First-principles data

| Compound | Symmetry | System | Method | Result |
|---|---|---|---|---|
| CuAu-ordered Ga0.5Al0.5As | P-4m2 | carriers: holes, per-atom: 0.1 | r2SCAN | r2SCAN Tc for p-type doping of 0.1 holes per atom 0.3 K; r2SCAN-based critical temperature for superconductivity in anisotropic theory under p-type doping of 0.1 holes per atom 0.3 K; r2SCAN electron-phonon coupling constant λ at a doping of 0.1 holes per atom 0.35; r2SCAN logarithmically averaged phonon energy ħω_log at a doping of 0.1 holes per atom 17.8 meV |
| rhombohedral CdAl4As4S | R3m | - | r2SCAN | highest principal lattice thermal conductivity (LTC) at room temperature from an r2SCAN phonon BTE calculation 25.44 W/m·K |
| CaZrTi2O7 | P-1 | - | HSE06 | magnetic moment per atom 0.00 μB per atom |
| monoclinic SnSi2Te6 | C2/c | temperature: 600, bands: hse06, carriers: holes, doping: 19 | AMSET without the carriers' screening of phonons (r²SCAN's bands fitted to HSE06's, without spin-orbit coupling) | AMSET hole drift mobility at T = 600 K 14 cm²/(V s); AMSET hole mobility along the second-best axis at 600 K 13 cm²/(V s); relative contribution of polar optical phonons to hole scattering in the pure crystal at 600 K 91 %; polar optical phonon scattering rate of holes in the pure crystal at 600 K 117.4 per ps; hole mobility at p = 10¹⁹ cm⁻³ and 600 K (AMSET) 11 cm²/(V s); σ (p = 10¹⁹ cm⁻³, 600 K, AMSET) 18 S/cm |
| trigonal Ca6Pd2Ag | P-31m | - | r2SCAN | λep⟨(ħω)²⟩ in r²SCAN, including any correction for spin–orbit coupling 34 meV²; logarithmic average phonon frequency ω_log 7.8 meV |
| orthorhombic barium metaniobate (BaNb2O6) | Pbam | - | Boltzmann equation in r²SCAN | wave-like tunneling fraction of the lattice thermal conductivity at room temperature from the Boltzmann transport equation with r2SCAN 16.69 %; mean relative phonon linewidth at room temperature (BTE, r2SCAN) 3.85 % |
| trigonal RbSbTeO6 | P312 | - | r2SCAN | G 28 GPa; E 72 GPa |
| tetragonal ordered Ta2.5Nb2.5Mo | P4/mmm | - | r2SCAN | cell volume per atom 17.5 Å³ per atom |
| hexagonal Y3Mg2Cu3 | P6_3/mcm | - | r2SCAN | formation energy from the elements -0.19 eV per atom |
| SrBiVO5 | P-1 | - | r2SCAN | bulk modulus B 41 GPa |
| trigonal CaMgZnP2 | P3m1 | temperature: 300, mass of: Zn, mass: 24.3 | Boltzmann equation in r²SCAN+rVV10, with Zn's mass set to 24.3 | κl,avg (300 K, BTE, r2SCAN, mass of one element modified) 7.59 W/m·K; lattice thermal conductivity along the most conductive direction at room temperature (BTE, r2SCAN, atomic mass of one element changed) 8.04 W/m·K; minimum over directions of the lattice thermal conductivity κl at room temperature from r2SCAN Boltzmann transport with mass substitution on one element 6.71 W/m·K; κ_lat anisotropy ratio (max/min) at room temperature from the r2SCAN phonon BTE with mass substitution on a single element 1.20; κ_lat (avg., isotopically pure, 300 K, r2SCAN-BTE, mass of one element modified) 7.74 W/m·K; average frequency-normalised phonon broadening at room temperature from Boltzmann transport in r2SCAN with a modified mass for one element 1.45 % |
| monoclinic PrAu9Zn3 | C2/m | - | r2SCAN | calculated density 14.94 g cm⁻³; energy relative to competing phases 3 meV per atom; DOS at EF 0.33 per eV per atom |